Formula	System	Functional	Y-I distance (center to ligand) [Å]	I-Y-I angle [degrees]
gaseous YI2	name: yttrium diiodide	ωB97X-D3(BJ)	2.738	138